Computed values

r2SCAN gives the (010) surface plane of Bi3PS3 (No. 11) (thickness t = 8.1 Å) a calculated smallest direct gap of 0.883 eV.
PBEsol+DMFT predicts that the (100) surface plane of MgNiP (No. 129) (thickness t = 9.4 Å) has a largest lasting moment of a d shell in the paramagnet of 0.105 μB, a largest instantaneous moment of a d shell of 0.959 μB and a mass enhancement of the quasiparticles of 1.240.
rev-vdW-DF2 predicts that HfTi4NbN6 (No. 6) has a density of states within about 0.4 eV of the Fermi level of 0.410 states/eV per atom.
BEEF-vdW predicts that the (10-10) surface plane of Ni7Cu2 (No. 189) (thickness t = 11.7 Å) (remark: doubtful: it includes the strain energy of another functional's geometry) has a surface energy of 1.64 J/m².
HSE06 gives As substituting for Sb (3-fold site) in KV3Sb5 (P6/mmm) (1 in 15) (remark: doubtful: it includes the strain energy of another functional's geometry) a substitution energy of -0.38 eV.
MACE-MPA-0 (machine-learned potential) predicts that a substitutional In impurity at the Ga site (In_Ga) in Hf2GaC (No. 194) (1/8 substitution) has a substitution energy of 0.35 eV.
r2SCAN predicts that the (110) surface plane of AgAuSn (No. 216) (thickness t = 6.8 Å) has a surface energy of 0.76 J/m².
HSE06 predicts that Zr5Te4 (I4/m) (remark: doubtful: it includes the strain energy of another functional's geometry) has a formation energy of -0.99 eV per atom.
r2SCAN gives a neutral N vacancy (V_N) (next to 2 Al and 2 Sc) in Sc5Al3N8 (No. 81) (32-site supercell) a mean outward shift of the defect site's first shell of neighbours of 0.018 Å and a largest shift of a host atom of 0.138 Å.
LDA predicts that a substitutional Ga impurity at the Si site (Ga_Si) in NaAlSi (No. 129) (1/8 substitution) (remark: doubtful) has a substitution energy of -0.07 eV.
r2SCAN predicts that a substitutional Si impurity at the Al site (Si_Al) in Ti2IrPtCu2Al2 (No. 115) (1/8 substitution) has a substitution energy of 0.59 eV.
HISS gives the (100) surface plane of CdHgSSe (No. 31) (thickness t = 8.5 Å) a calculated band gap of 2.38 eV.
HSE06 predicts that Zn3CuO4 (Pm-3m) (remark: doubtful: it includes the strain energy of another functional's geometry) has a formation energy of -1.13 eV per atom.
r2SCAN gives a neutral Te vacancy (V_Te) (next to 4 Hg) in CdHg3Te4 (No. 115) (32-site supercell) a mean outward shift of the defect site's first shell of neighbours of -0.132 Å and a largest shift of a host atom of 0.951 Å.
rMS-RPBEl predicts that Y4Sb3Bi (No. 221) has a calculated gap between filled and empty levels of 0.000 eV.
HSE06 predicts that Al substituting for Si in Ba2Ga3Si (Fmmm) (1 in 4) has a density of states within about 0.4 eV of the Fermi level of 0.379 states/eV per atom.